First-principles data

compound; space group; system; method; density of states within about 0.4 eV of the Fermi energy [states/eV per atom]
Sn₂Al₃RuY₃; P31m, no. 157; Ru_Al[0] center, periodic cell with 27 atoms; r²SCAN; 0.408
BaMgAgGe2; I-4m2; -; vdW-DF-cx; 0.280